Calculated properties

When MnMo$_7$ [P4/mmm] (+1.6% biaxial strain in the (100) plane) is calculated with v2-sregTM, the near-Fermi-level density of states (DOS, window half-width ≈ 0.2 eV) is 0.768 states/eV per atom and the degree of spin polarisation around E$_F$ is 29.61 %.
When Mg$_4$Pt$_2$Ag [R-3m] (-2.4% biaxial strain in the (0001) plane) is calculated with SCAN, the near-Fermi-level density of states (DOS, window half-width ≈ 0.2 eV) is 0.350 states/eV per atom.